Simulation summary

| Formula | System | Functional | Remark | Absolute IR intensity A per cell (E-field perpendicular to the surface) [km/mol] |
|---|---|---|---|---|
| α-cristobalite SiO2(101) with 4.9 single silanols per nm² | band of the bend of CH bonded to two C (mixed with the C-C stretch of CH bonded to two C; the highest in wavenumber of 7 such; one mode per cell) at the reacting site after the step O-H* + SiPh(OMe)3 → O-SiPh(OMe)2* + MeOH, 1.6 nm² cell | DFT (PBEsol) | not checked against measurements; the product may have lower forms | 3.4 |